half-Heusler LiMgSb [F-43m] (temperature: 300, grain: 50) was studied in DFT (r2SCAN), where its r2SCAN lattice thermal conductivity for 50 nm grains normalized to the bulk value at 300 K equals 35 %.
marcasite FeS2 [Pnnm] was studied in DFT (r2SCAN), where its r2SCAN lattice thermal conductivity for 50 nm grains normalized to the bulk value at 300 K equals 45 %.
Within DFT (r2SCAN), BeLiSb [F-43m] (temperature: 300, grain: 50) is found to have a r2SCAN lattice thermal conductivity for 50 nm grains normalized to the bulk value at 300 K of 50 %.
cubic lithium zinc antimonide (temperature: 300, grain: 50) was studied in DFT (r2SCAN), where its r2SCAN lattice thermal conductivity for 50 nm grains normalized to the bulk value at 300 K equals 68 %.